Calculated properties

Q: What does harmonic transition-state theory on rev-vdW-DF2 give for H abstraction from (CH3)2NNH2* forming CH3N(CH2)NH2* and H* on Mo(110) functionalized with 2.3 acac per nm² (1.75 nm² cell, acac: acetylacetonate) (remark: this method missed its lab check on clean surfaces' barriers; the layer has a lower arrangement that the search missed; may be too fast, as any rise to the separated fragments isn't counted)?
A: The decadic logarithm of the forward rate coefficient in s⁻¹ at 200 °C is 9.2, the decadic logarithm of the forward rate coefficient in s⁻¹ at 300 °C is 9.9 and the decadic logarithm of the forward rate coefficient in s⁻¹ at 400 °C is 10.3.

Q: What does harmonic transition-state theory on optB88-vdW//rev-vdW-DF2 give for the reaction CH3CH2OH* → CH2CH2OH* + H* on Ru(0001) precovered with 1.9 (Cp) per nm² (1.59 nm² cell) (remark: the same calculation in rev-vdW-DF2 missed its lab check on clean surfaces' barriers)?
A: The decadic logarithm of the forward rate coefficient in s⁻¹ at 200 °C is 4.5, the decadic logarithm of the forward rate coefficient in s⁻¹ at 300 °C is 5.8, the decadic logarithm of the forward rate coefficient in s⁻¹ at 400 °C is 6.8 and the common logarithm of the rate constant of the back reaction in s⁻¹ per site, at 300 °C and unit coverages is 5.0.

Q: What does harmonic transition-state theory on rev-vdW-DF2 give for the reaction Al(CH3)3* → Al(CH3)2* + CH3* on Al-terminated RuAl(100) precovered with 3.1 (Cp) per nm² (1.61 nm² cell) (remark: this method missed its lab check on clean surfaces' barriers; the barrier may be far too high, as the path may not begin at the reactant's lowest pose)?
A: The decadic logarithm of the forward rate coefficient in s⁻¹ at 200 °C is -7.2, the decadic logarithm of the forward rate coefficient in s⁻¹ at 300 °C is -4.3, the decadic logarithm of the forward rate coefficient in s⁻¹ at 400 °C is -2.2 and the log10(reaction probability per collision from the gas) at 300 °C, site blocking by the layer ignored is -16.1.

Q: What does harmonic transition-state theory on r2SCAN+rVV10//rev-vdW-DF2 give for the reaction N2H4* → NH2NH* + H* on Rh(111) precovered with 3.0 PF3 per nm² (1.01 nm² cell) (remark: the same calculation in rev-vdW-DF2 missed its lab check on clean surfaces' barriers; the slab's lower magnetic state isn't used)?
A: The decadic logarithm of the forward rate coefficient in s⁻¹ at 200 °C is 4.4, the decadic logarithm of the forward rate coefficient in s⁻¹ at 300 °C is 5.9, the decadic logarithm of the forward rate coefficient in s⁻¹ at 400 °C is 7.0 and the common logarithm of the rate constant of the back reaction in s⁻¹ per site, at 300 °C and unit coverages is 1.9.

Q: What does harmonic transition-state theory on rev-vdW-DF2 give for PH* + * → H* + P* on Pt(111), with * a surface site (remark: this method missed its lab check on barriers; the saddle is mainly another motion than the bond's breaking)?
A: The decadic logarithm of the forward rate coefficient in s⁻¹ at 200 °C is 8.2, the decadic logarithm of the forward rate coefficient in s⁻¹ at 300 °C is 9.1, the decadic logarithm of the forward rate coefficient in s⁻¹ at 400 °C is 9.7 and the common logarithm of the rate constant of the back reaction in s⁻¹ per site, at 300 °C and unit coverages is 4.1.

Q: What does harmonic transition-state theory on RPBE//rev-vdW-DF2 give for Ir(acac)(CO)2* = Ir(acac)(CO)* + CO* on Si-covered Ir(211), 2.2 Si per nm² (1.82 nm² cell, acac: acetylacetonate) (remark: may be too fast, as any rise to the separated fragments isn't counted)?
A: The decadic logarithm of the forward rate coefficient in s⁻¹ at 200 °C is 13.0, the decadic logarithm of the forward rate coefficient in s⁻¹ at 300 °C is 13.1, the decadic logarithm of the forward rate coefficient in s⁻¹ at 400 °C is 13.1 and the log10 of the reactive sticking probability at 300 °C is 0.0.

Q: What does harmonic transition-state theory on rev-vdW-DF2 give for the reaction Ti(N(CH3)2)3(Cp)* → Ti(N(CH3)2)3* + (Cp)* on Si/Ti-terminated C54-TiSi2(131) (axes a < b < c) (remark: this method missed its lab check on barriers; an adsorbate's ring lies on the surface, and has nearly left its metal)?
A: The decadic logarithm of the forward rate coefficient in s⁻¹ at 200 °C is 10.9, the decadic logarithm of the forward rate coefficient in s⁻¹ at 300 °C is 11.1 and the decadic logarithm of the forward rate coefficient in s⁻¹ at 400 °C is 11.3.

Q: What does harmonic transition-state theory on r2SCAN+rVV10//rev-vdW-DF2 give for the dissociation of adsorbed SiH3Cl into adsorbed SiH3 and adsorbed Cl on the Si-terminated (10-12) surface of TaSi2 precovered with 9.2 Cl per nm² (1.53 nm² cell) (remark: the same calculation in rev-vdW-DF2 missed its lab check on clean surfaces' barriers; the surface itself rearranges; the layer rearranges into a lower form than its reference; the layer has a lower arrangement that the search missed; the barrier may be too high, as the path starts above the reactants' lowest state; counts from the reactant's rearranged layer; the top may be too high, as its layer is in a higher form than the reactant's; may include a further rebuilding of the surface; the layer is metastable)?
A: The decadic logarithm of the forward rate coefficient in s⁻¹ at 200 °C is -21.1, the decadic logarithm of the forward rate coefficient in s⁻¹ at 300 °C is -15.6 and the decadic logarithm of the forward rate coefficient in s⁻¹ at 400 °C is -11.7.